Computed values

TiIrRhPt intermetallic [Pmmm, no. 47]
functional: WC
remark: doubtful: it includes the strain energy of another functional's geometry
energy of mixing from TiIrPt2 and TiIrRh2 in the P4/mmm structure: -39.52 meV/atom